Computed values

At the HSE06 level, monoclinic In2Cu3ScO6 (010) in C2/m (4.9 Å film) shows a conduction band minimum below the vacuum level of 3.3 eV.